First-principles data

MACE-MPA-0 (machine-learned potential) predicts that the (010) surface plane of Ga₂In₄Sr₃ (space group C2/m) (9.7 Å film) has a surface energy σ of 0.62 J/m².
r²SCAN gives the (001) surface plane of Y₃Ge₂Si₂ (space group C2/m) (20.0 Å film) a surface energy σ of 1.02 J/m².
r²SCAN predicts that the (010) surface plane of Cu₄Ag₃ (space group Cm) (6.9 Å film) has a surface energy σ of 1.33 J/m².
r²SCAN gives the (11-20) surface plane of Zn₆NiIrBa₂ (space group R-3m) (13.2 Å film) a surface energy σ of 0.97 J/m².